When Sr2Pt4Zn3Si (P-4m2) is calculated with r2SCAN, the avg. Bader vol. (Sr) is 17.7 Å^3, the avg. Bader vol. (Pt) is 25.3 Å^3, the avg. Bader vol. (Zn) is 13.7 Å^3 and the avg. Bader vol. (Si) is 14.2 Å^3.